When V4GaSn (P4/mmm, no. 123) is calculated with SCAN, the average DOS within approximately ±0.2 eV of the Fermi level is 0.581 states/eV per atom. We ran TM on Mg2Ge4S3Se3 (Cm, no. 8) (remark: doubtful: it includes the strain energy of another functional's geometry) and found that its E_f is -0.57 eV/atom. We ran r2SCAN on Ca2Sn3O8 (C2/m, no. 12) (+1% uniaxial strain along [010]) and found that its average volume per atom is 13.9 Å3/atom. We ran PBEsol on CuCoS2 (P21/m, no. 11) and found that its bulk modulus B0 is 118 GPa.